{"compound": "Sb2RhCoO6", "space_group": "P4mm", "method": "LDA", "electronic density of states near the Fermi level (within about 0.2 eV) [states/eV per atom]": 0.596}